Simulation summary

At the r²SCAN level, a Zn atom (bonded to 5 O; 3.46 Å from the defect) at an O vacancy with one H 4.1 Å away (charge -1; as H on metal; the missing O was bonded to 2 In and 2 Zn; the metals nearest to the vacant site are Zn at 1.6 Å, In at 1.8 Å, In at 2.5 Å, In at 3.1 Å and Zn at 3.3 Å) in amorphous In-Zn oxide (In:Zn = 1:1) (remark: not checked against measurements; a learned potential made the glass; metals trap two of the electrons, and in HSE06 such forms are almost never as stable as charge +1; without the cell's charged background, about 0.2 eV higher per unit of positive charge; with the core hole its sign may differ) shows an initial-state contribution to the Zn 1s binding energy shift from the average over Zn atoms in the defect-free film of -0.38 eV and an initial-state Zn 1s core-level binding energy shift relative to the same atom in the defect-free structure of 0.04 eV. According to r²SCAN, a Zn atom (bonded to 4 O; 3.74 Å from the defect) at an O vacancy holding two H (charge 0; as two H on metals; the missing O was bonded to 2 In, 1 Ga and 1 Zn; nearest metals In at 2.0 Å, In at 2.2 Å, Ga at 2.3 Å, Zn at 2.8 Å and Ga at 3.3 Å) in amorphous oxide with a metal composition of In:Ga:Zn = 3:1:2 (remark: not checked against measurements; a learned potential made the glass; includes a lasting rearrangement of the glass; with the core hole its sign may differ) has an initial-state contribution to the Zn 1s binding energy shift from the average over Zn atoms in the defect-free film of -0.07 eV and an initial-state Zn 1s core-level binding energy shift relative to the same atom in the defect-free structure of 0.07 eV. According to r²SCAN, a Zn atom (bonded to 4 O; 2.32 Å from the defect) at an O vacancy holding two H (charge +2; as one H on metal and a hydroxyl; the missing O was bonded to 4 Zn; nearest metals Zn at 1.7 Å, Zn at 2.0 Å, Zn at 2.2 Å, Zn at 2.6 Å and In at 3.1 Å) in amorphous In-Zn oxide (In:Zn = 1:5) (remark: not checked against measurements; a learned potential made the glass; includes a lasting rearrangement of the glass; without the cell's charged background, about 0.2 eV higher per unit of positive charge; with the core hole its sign may differ) has an initial-state contribution to the Zn 1s binding energy shift from the average over Zn atoms in the defect-free film of 0.08 eV and an initial-state Zn 1s core-level binding energy shift relative to the same atom in the defect-free structure of 0.18 eV. At the r²SCAN level, a Zn atom (neighbours O at 1.92, 1.98, 2.08 and 2.11 Å; nearest metal Zn at 2.87 Å) in amorphous oxide with a metal composition of In:Ga:Zn = 2:3:1 (defect-free, quenched sample 8) (remark: not checked against measurements; a learned potential made the glass) shows an initial-state contribution to the Zn 1s binding energy shift from the average over Zn atoms in the defect-free film of 0.10 eV. According to r²SCAN, a Zn atom (bonded to 3 O; to 4 O without the defect; 1.65 Å from the defect) at an O vacancy (charge 0; the missing O was bonded to 1 In and 3 Zn; nearest metals Zn at 1.5 Å, Zn at 1.6 Å, Zn at 1.6 Å, In at 2.4 Å and Zn at 3.6 Å) in amorphous In-Ga-Zn oxide (In:Ga:Zn = 1:1:4) (remark: not checked against measurements; a learned potential made the glass; with the core hole its sign may differ) has an initial-state contribution to the Zn 1s binding energy shift from the average over Zn atoms in the defect-free film of 0.64 eV and an initial-state Zn 1s core-level binding energy shift relative to the same atom in the defect-free structure of 1.00 eV. At the r²SCAN level, a Zn atom (neighbours O at 1.90, 1.92 and 1.92 Å; nearest metal Zn at 3.12 Å; 2.57 Å from the defect) at an O vacancy (charge +2; the missing O was bonded to 1 Ga and 3 Zn; nearest metals Zn at 2.0 Å, Zn at 2.4 Å, Zn at 2.6 Å, Ga at 2.6 Å and Zn at 3.0 Å) in amorphous ternary oxide containing gallium and zinc in a mole ratio of 1 to 5 (remark: not checked against measurements; a learned potential made the glass; without the cell's charged background, about 0.2 eV higher per unit of positive charge; with the core hole its sign may differ) shows an initial-state contribution to the Zn 1s binding energy shift from the average over Zn atoms in the defect-free film of 0.83 eV and an initial-state Zn 1s core-level binding energy shift relative to the same atom in the defect-free structure of 0.66 eV. According to r²SCAN, a Zn atom (bonded to 3 O; to 4 O without the defect; 2.88 Å from the defect) at an O vacancy (charge +2; the missing O was bonded to 1 In and 3 Zn; nearest metals Zn at 2.2 Å, In at 2.3 Å, Zn at 2.3 Å, Zn at 2.9 Å and Zn at 3.7 Å) in amorphous oxide with a metal composition of In:Ga:Zn = 5:1:6 (remark: not checked against measurements; a learned potential made the glass; includes a lasting rearrangement of the glass; without the cell's charged background, about 0.2 eV higher per unit of positive charge; with the core hole its sign may differ) has an initial-state contribution to the Zn 1s binding energy shift from the average over Zn atoms in the defect-free film of 0.99 eV and an initial-state Zn 1s core-level binding energy shift relative to the same atom in the defect-free structure of 0.86 eV. According to r²SCAN, a Zn atom (bonded to 5 O; to 4 O without the defect; 3.91 Å from the defect) at interstitial H (charge -1; as H on metal; nearest metals Ga at 1.5 Å, Ga at 2.6 Å, Zn at 2.9 Å, Zn at 3.0 Å and Ga at 3.1 Å) in amorphous ternary oxide containing gallium and zinc in a mole ratio of 1 to 2 (remark: not checked against measurements; a learned potential made the glass; usually not the lowest form at this charge; includes a lasting rearrangement of the glass; without the cell's charged background, about 0.2 eV higher per unit of positive charge; with the core hole its sign may differ) has an initial-state contribution to the Zn 1s binding energy shift from the average over Zn atoms in the defect-free film of 0.02 eV and an initial-state Zn 1s core-level binding energy shift relative to the same atom in the defect-free structure of 0.16 eV. At the r²SCAN level, a Zn atom (bonded to 3 O; to 4 O without the defect; 1.44 Å from the defect) at an O vacancy (charge 0; the missing O was bonded to 2 In and 2 Zn; nearest metals Zn at 1.4 Å, Zn at 1.5 Å, In at 2.4 Å, In at 2.6 Å and Zn at 3.6 Å) in amorphous oxide with a metal composition of In:Ga:Zn = 3:1:1 (remark: not checked against measurements; a learned potential made the glass; with the core hole its sign may differ) shows an initial-state contribution to the Zn 1s binding energy shift from the average over Zn atoms in the defect-free film of 0.96 eV and an initial-state Zn 1s core-level binding energy shift relative to the same atom in the defect-free structure of 0.84 eV. According to r²SCAN, a Zn atom (bonded to 5 O; to 4 O without the defect; 2.58 Å from the defect) at interstitial H (charge -1; as a hydroxyl; nearest metals Ga at 2.5 Å, Zn at 2.6 Å, Zn at 2.8 Å, Zn at 2.8 Å and Ga at 3.1 Å) in amorphous Ga-Zn oxide (Ga:Zn = 1:1) (remark: not checked against measurements; a learned potential made the glass; metals trap two of the electrons; includes a lasting rearrangement of the glass; without the cell's charged background, about 0.2 eV higher per unit of positive charge; with the core hole its sign may differ) has an initial-state contribution to the Zn 1s binding energy shift from the average over Zn atoms in the defect-free film of 0.36 eV and an initial-state Zn 1s core-level binding energy shift relative to the same atom in the defect-free structure of -0.70 eV. According to r²SCAN, a Zn atom (bonded to 4 O; 2.54 Å from the defect) at interstitial H (charge +1; as a hydroxyl; nearest metals Ga at 2.4 Å, Zn at 2.5 Å, Ga at 3.2 Å, Ga at 3.3 Å and In at 3.4 Å) in amorphous InGaZnO₄ generated with a cooling rate of 270 K/ps (remark: not checked against measurements; a learned potential made the glass; without the cell's charged background, about 0.2 eV higher per unit of positive charge; with the core hole its sign may differ) has an initial-state contribution to the Zn 1s binding energy shift from the average over Zn atoms in the defect-free film of 0.49 eV and an initial-state Zn 1s core-level binding energy shift relative to the same atom in the defect-free structure of 0.08 eV. At the r²SCAN level, a Zn atom (bonded to 4 O; 3.67 Å from the defect) at an O vacancy with one H 2.5 Å away (charge -1; as H on metal; the missing O was bonded to 2 In, 1 Ga and 1 Zn; the metals nearest to the vacant site are In at 1.8 Å, In at 1.9 Å, Ga at 2.3 Å, Zn at 2.5 Å and Zn at 3.7 Å) in amorphous oxide with a metal composition of In:Ga:Zn = 1:3:2 (remark: not checked against measurements; a learned potential made the glass; metals trap two of the electrons, and in HSE06 such forms are almost never as stable as charge +1; without the cell's charged background, about 0.2 eV higher per unit of positive charge; with the core hole its sign may differ) shows an initial-state contribution to the Zn 1s binding energy shift from the average over Zn atoms in the defect-free film of -0.13 eV and an initial-state Zn 1s core-level binding energy shift relative to the same atom in the defect-free structure of -0.08 eV. According to r²SCAN, a Zn atom (bonded to 4 O; 3.81 Å from the defect) at an O vacancy holding two H (charge 0; as two H on metals; the missing O was bonded to 4 In; nearest metals In at 2.2 Å, In at 2.3 Å, In at 2.4 Å, In at 2.8 Å and Zn at 3.0 Å) in amorphous oxide with a metal composition of In:Ga:Zn = 2:1:3 (remark: not checked against measurements; a learned potential made the glass; with the core hole its sign may differ) has an initial-state contribution to the Zn 1s binding energy shift from the average over Zn atoms in the defect-free film of 0.16 eV and an initial-state Zn 1s core-level binding energy shift relative to the same atom in the defect-free structure of 0.20 eV. According to r²SCAN, a Zn atom (bonded to 4 O; 2.87 Å from the defect) at interstitial H (charge +1; as a hydroxyl; nearest metals Zn at 2.2 Å, Zn at 2.5 Å, In at 2.7 Å, In at 2.8 Å and Zn at 2.8 Å) in amorphous ternary oxide containing indium and zinc in a mole ratio of 1 to 3 (remark: not checked against measurements; a learned potential made the glass; without the cell's charged background, about 0.2 eV higher per unit of positive charge; with the core hole its sign may differ) has an initial-state contribution to the Zn 1s binding energy shift from the average over Zn atoms in the defect-free film of -0.09 eV and an initial-state Zn 1s core-level binding energy shift relative to the same atom in the defect-free structure of 0.01 eV. According to r²SCAN, a Zn atom (bonded to 4 O; 2.61 Å from the defect) at interstitial H (charge -1; as a hydroxyl; nearest metals In at 2.4 Å, In at 2.5 Å, In at 2.6 Å, Zn at 2.6 Å and In at 2.9 Å) in amorphous ternary oxide containing indium and zinc in a mole ratio of 2 to 1 (remark: not checked against measurements; a learned potential made the glass; the structure isn't a minimum in HSE06; it may ionize in a larger cell; metals trap two of the electrons, and in HSE06 such forms are almost never as stable as charge +1; includes a lasting rearrangement of the glass; without the cell's charged background, about 0.2 eV higher per unit of positive charge; with the core hole its sign may differ) has an initial-state contribution to the Zn 1s binding energy shift from the average over Zn atoms in the defect-free film of 0.20 eV and an initial-state Zn 1s core-level binding energy shift relative to the same atom in the defect-free structure of 0.40 eV. According to r²SCAN, a Zn atom (bonded to 4 O; 2.62 Å from the defect) at interstitial H (charge -1; as a hydroxyl; nearest metals Ga at 2.5 Å, Zn at 2.6 Å, Ga at 2.7 Å, Zn at 2.8 Å and Ga at 3.0 Å) in amorphous ternary oxide containing gallium and zinc in a mole ratio of 5 to 1 (remark: not checked against measurements; a learned potential made the glass; metals trap two of the electrons; without the cell's charged background, about 0.2 eV higher per unit of positive charge; with the core hole its sign may differ) has an initial-state contribution to the Zn 1s binding energy shift from the average over Zn atoms in the defect-free film of 0.28 eV and an initial-state Zn 1s core-level binding energy shift relative to the same atom in the defect-free structure of 0.20 eV. At the r²SCAN level, a Zn atom (bonded to 5 O; to 4 O without the defect; 3.70 Å from the defect) at an O vacancy holding one H (charge -1; as H on metal; the missing O was bonded to 1 Ga and 2 Zn; nearest metals Zn at 1.6 Å, Ga at 1.7 Å, Zn at 2.1 Å, Zn at 3.2 Å and Ga at 3.3 Å) in amorphous oxide with a metal composition of In:Ga:Zn = 1:1:2 (remark: not checked against measurements; a learned potential made the glass; it may ionize in a larger cell; metals trap two of the electrons, and in HSE06 such forms are almost never as stable as charge +1; without the cell's charged background, about 0.2 eV higher per unit of positive charge; with the core hole its sign may differ) shows an initial-state contribution to the Zn 1s binding energy shift from the average over Zn atoms in the defect-free film of -0.37 eV and an initial-state Zn 1s core-level binding energy shift relative to the same atom in the defect-free structure of -0.10 eV. At the r²SCAN level, a Zn atom (bonded to 4 O; 3.81 Å from the defect) at an O vacancy (charge 0; the missing O was bonded to 1 In and 2 Ga; nearest metals Ga at 1.5 Å, Ga at 1.8 Å, In at 2.9 Å, In at 2.9 Å and Zn at 3.2 Å) in amorphous oxide with a metal composition of In:Ga:Zn = 1:2:1 (remark: not checked against measurements; a learned potential made the glass; with the core hole its sign may differ) shows an initial-state contribution to the Zn 1s binding energy shift from the average over Zn atoms in the defect-free film of 0.10 eV and an initial-state Zn 1s core-level binding energy shift relative to the same atom in the defect-free structure of -0.03 eV. According to r²SCAN, a Zn atom (bonded to 4 O; 2.87 Å from the defect) at interstitial H (charge +1; as a hydroxyl; nearest metals Zn at 2.5 Å, Zn at 2.6 Å, Zn at 2.6 Å, Zn at 2.7 Å and Zn at 2.9 Å) in amorphous ternary oxide containing indium and zinc in a mole ratio of 1 to 2 (remark: not checked against measurements; a learned potential made the glass; without the cell's charged background, about 0.2 eV higher per unit of positive charge; with the core hole its sign may differ) has an initial-state contribution to the Zn 1s binding energy shift from the average over Zn atoms in the defect-free film of 0.36 eV and an initial-state Zn 1s core-level binding energy shift relative to the same atom in the defect-free structure of 0.07 eV. At the r²SCAN level, a Zn atom (bonded to 4 O; 2.97 Å from the defect) at an O vacancy holding two H (charge 0; as two H on metals; the missing O was bonded to 2 In and 1 Zn; nearest metals Zn at 2.0 Å, In at 2.2 Å, In at 2.5 Å, Zn at 2.7 Å and In at 3.5 Å) in amorphous ternary oxide containing indium and zinc in a mole ratio of 5 to 1 (remark: not checked against measurements; a learned potential made the glass; includes a lasting rearrangement of the glass; with the core hole its sign may differ) shows an initial-state contribution to the Zn 1s binding energy shift from the average over Zn atoms in the defect-free film of -0.14 eV and an initial-state Zn 1s core-level binding energy shift relative to the same atom in the defect-free structure of -0.34 eV. At the r²SCAN level, a Zn atom (bonded to 4 O; 3.58 Å from the defect) at interstitial H (charge -1; as H on metal; nearest metals Ga at 1.7 Å, Ga at 1.8 Å, Zn at 2.7 Å, Zn at 3.0 Å and Ga at 3.1 Å) in amorphous ternary oxide containing gallium and zinc in a mole ratio of 2 to 1 (remark: not checked against measurements; a learned potential made the glass; usually not the lowest form at this charge; without the cell's charged background, about 0.2 eV higher per unit of positive charge; with the core hole its sign may differ) shows an initial-state contribution to the Zn 1s binding energy shift from the average over Zn atoms in the defect-free film of -0.27 eV and an initial-state Zn 1s core-level binding energy shift relative to the same atom in the defect-free structure of -0.18 eV.